{"compound": "monoclinic ordered Hf₀.₅Zr₀.₅O₂", "space_group": "Pc", "system": "complex of a Ti-on-Hf substitution and a Mg-on-Hf substitution (Ti_Hf–Mg_Hf), ordered alloy phase", "method": "HSE06", "(−2/0) CTL above the VBM [eV]": 1.13, "(−2/0) CTL below the CBM [eV]": 4.45, "(−3/−2) CTL above the VBM [eV]": 4.12, "(−3/−2) CTL below the CBM [eV]": 1.47, "(−4/−3) CTL above the VBM [eV]": 5.38, "(−4/−3) CTL below the CBM [eV]": 0.21}
{"compound": "low-temperature Ag₇PS₆ argyrodite", "system": "S vacancy (V_S), position 4a, x/a = 0.97, y/b = 0.97, z/c = 0.97", "method": "DD-RSH-CAM", "(0/+2) CTL above the VBM [eV]": 1.05, "(0/+2) CTL below the CBM [eV]": 1.23}